alpha-Al<sub>2</sub>O<sub>3</sub>, N<sub>O</sub>–V<sub>O</sub> center, defect charge 0, C1 point symmetry / RPBE at r2SCAN's lattice / mean distance from N to 4 Al neighbours (for the defect's N) 1.862 Å